Simulation summary

## amorphous phase of In-Ga-Zn-O with 2:1:1 cation stoichiometry, defect-free
LAK ΔSCF on r2SCAN geometries results
remark: such values missed their lab check; a learned potential made the glass
change in the mean binding-energy difference O 1s less Ga 2p (relative to crystalline β-Ga2O3, mean over 8 quenched samples): -0.36 eV
change in the mean binding-energy difference O 1s less Ga 2p (relative to crystalline β-Ga2O3, lowest of 8 quenched samples): -0.46 eV
change in the mean binding-energy difference O 1s less Ga 2p (relative to crystalline β-Ga2O3, highest of 8 quenched samples): -0.24 eV
scatter (1σ) of the change in the mean binding-energy difference O 1s less Ga 2p (over 8 quenched samples): 0.07 eV
change in the mean binding-energy difference O 1s less In 3d (relative to crystalline In2O3, mean over 8 quenched samples): 0.03 eV
change in the mean binding-energy difference O 1s less In 3d (relative to crystalline In2O3, lowest of 8 quenched samples): -0.03 eV